DFT results

[LAK] ordered Sn0.25Ge0.125Si0.625 (Cm, no. 8), -1% uniaxial strain along [100]: calculated Eg = 0.2 eV
[r2SCAN] RuCoAl2 (P4/mmm, no. 123): density of electronic states g(E) within roughly 0.2 eV on either side of the Fermi level = 0.465 states/eV per atom, Fermi-surface average of vF = 4.582 10⁵ m/s
[PBEsol] Al3B5N8 (Pmm2) (remark: doubtful: it includes the strain energy of another functional's geometry): E_form = -0.9 eV atom⁻¹
[TPSS] ordered In0.5Ga0.5S, nanosheet, on the lattice of InGaSe2 (remark: doubtful): IP = 6.1 eV